Simulation summary

* P2ScZr (R-3m), neutral N_i, 52-atom cell, from the pure elements: DFT (r2SCAN) formation energy 1.09 eV
* ordered CuIn1.5Ga0.5 (P-4m2), neutral O_i, 24-atom cell, from the pure elements: SevenNet-l3i5 (machine-learned potential) formation energy -1.44 eV